## an isolated pair of neutral Mg and Ni atoms, lowest electronic state found
scalar-relativistic r2SCAN results
highest occupied orbital energy (1 Å apart): -3.66 eV
highest occupied orbital energy (1.1 Å apart): -3.92 eV
highest occupied orbital energy (1.2 Å apart): -3.90 eV
highest occupied orbital energy (1.3 Å apart): -3.86 eV
highest occupied orbital energy (1.4 Å apart): -3.77 eV
highest occupied orbital energy (1.5 Å apart): -3.37 eV

## CoCp(CO)2 adsorbed on Ru(0001), with a quarter layer of O in hcp hollows (2×2), coverage 0.99 per nm², intact
rev-vdW-DF2 results
remark: not checked against measurements
adsorption energy (negative if bound): -3.00 eV

## 2H-molybdenum(IV) sulfide, Be_Mo
r2SCAN+rVV10 with HSE06 band edges results
transition level above valence band (0/-1): 0.44 eV
transition level below conduction band (0/-1): 1.03 eV
transition level above valence band (-1/-2): 1.01 eV
transition level below conduction band (-1/-2): 0.47 eV

## amorphous 3:1:2 indium-gallium-zinc oxide, O atom (bonded to 2 In and 1 Zn at 1.94 to 2.20 Å), defect-free, quenched sample 3
HSE06 on r2SCAN geometries results
remark: such values missed their lab check; a learned potential made the glass
quadrupole coupling C_Q of ¹⁷O: 3.55 MHz

## gas-phase reaction e + CH3F → CH3 + F⁺ + 2e
r2SCAN-D4//ωB97X-D3(BJ) results
thermochemical threshold energy at 0 K: 22.04 eV

## amorphous 2:3:1 indium-gallium-zinc oxide, O atom (bonded to 2 Ga and 1 Zn at 1.82 to 2.00 Å), defect-free, quenched sample 2
HSE06 on r2SCAN geometries results
remark: such values missed their lab check; a learned potential made the glass
quadrupole coupling C_Q of ¹⁷O: 6.62 MHz

## an isolated pair of neutral He and W atoms, lowest electronic state found, classical scattering by the repulsive part of the potential, by centre-of-mass energy
scalar-relativistic PBE0 results
remark: not checked against measurements
momentum-transfer cross section (at 100 eV): 1.73 Å²
momentum-transfer cross section (at 300 eV): 0.904 Å²
momentum-transfer cross section (at 1000 eV): 0.389 Å²
momentum-transfer cross section (at 3000 eV): 0.156 Å²

## gas-phase dissociative electron attachment e⁻ + Ir(hfac)(CO) → Ir(CO) + hfac⁻, hfac: hexafluoroacetylacetonato
PBE0-D3(BJ)//ωB97X-D3(BJ) results
remark: not checked against measurements
thermochemical threshold energy at 0 K: -0.24 eV

## nitrogen substituting for oxygen in amorphous indium zinc oxide with In:Zn = 2:1, at an O site originally bonded to In at 2.04 Å, In at 2.05 Å, In at 2.11 Å, Fermi level at the conduction band minimum, against ½N2 and ½O2
HSE06 results
remark: a learned potential made the glass; not checked against measurements, and a related check on crystals missed; one site in one model; includes a lasting rearrangement of the glass
formation energy (charge +1): 5.43 eV

## breakdown of CH2NH2 already adsorbed on Al/Rh-terminated RhAl(110) into CH2* and NH2*
rev-vdW-DF2 results
C-N distance in the transition state (breaking bond): 2.42 Å
magnitude of the transition state's imaginary frequency (rigid slab): 240 cm-1
net Bader charge on the adsorbate in the transition state: -0.72 e
zero-point correction to the forward barrier: -0.15 eV

## the gas-phase reaction SbH2(tBu) → SbH2 + tBu
PBE0-D3(BJ) results
bond dissociation enthalpy at 298 K: 193.1 kJ/mol
reaction entropy at 298 K and 1 bar: 181 J/(mol K)

## amorphous In-Ga-Zn oxide (In:Ga:Zn = 4:1:1), O atom (bonded to 3 In and 1 Zn; 3.30 Å from the defect) at an O vacancy (charge +2; the missing O was bonded to 3 In and 1 Ga; nearest metals Ga at 1.6 Å, In at 2.1 Å, In at 2.5 Å, In at 2.8 Å and In at 3.3 Å)
LAK on r2SCAN geometries results
remark: such values missed their lab check; a learned potential made the glass
quadrupole coupling C_Q of ¹⁷O: 1.97 MHz

## tetragonal AsSiTa [P4/nmm, tetragonal], r2SCAN structure
HSE06 + Boltzmann transport with a constant mean free path results
remark: not checked against measurements
transverse orbital magnetoresistance Δρ/ρ (averaged over three axes, with field times mean free path at 100 T nm): 4.4 %
transverse orbital magnetoresistance Δρ/ρ (averaged over three axes, with field times mean free path at 1000 T nm): 110 %
longitudinal orbital magnetoresistance Δρ/ρ (averaged over three axes, with field times mean free path at 100 T nm): 2.1 %
longitudinal orbital magnetoresistance Δρ/ρ (averaged over three axes, with field times mean free path at 1000 T nm): 30 %

## isolated neutral Ge–As atom pair, lowest electronic state found, classical scattering by the repulsive part of the potential, by centre-of-mass energy
scalar-relativistic CCSD(T) results
remark: not checked against measurements
momentum-transfer cross section (at 100 eV): 3.79 Å²
momentum-transfer cross section (at 300 eV): 2.38 Å²

## zinc-blende InAs [F-43m], P on As's site
r2SCAN+rVV10 with HSE06 band edges results
remark: this method missed its lab check
only stable charge: 0.00 e

## amorphous 1:1:2 indium-gallium-zinc oxide, In atom (neighbours O at 2.16, 2.18, 2.18, 2.25, 2.26 and 2.31 Å; nearest metal Zn at 3.03 Å; 4.94 Å from the defect) at an O vacancy (charge +1; the missing O was bonded to 1 In and 3 Zn; nearest metals Zn at 1.9 Å, In at 1.9 Å, Zn at 2.3 Å, Zn at 2.5 Å and Zn at 3.5 Å)
LAK on r2SCAN geometries results
remark: not checked against measurements; a learned potential made the glass; the isotropic part lacks core polarization; this form is never the stable one in HSE06
isotropic ¹¹⁵In hyperfine coupling: 27.5 MHz
principal ¹¹⁵In hyperfine value (smallest in size): 26.1 MHz
principal ¹¹⁵In hyperfine value (middle in size): 26.5 MHz
principal ¹¹⁵In hyperfine value (largest in size): 29.8 MHz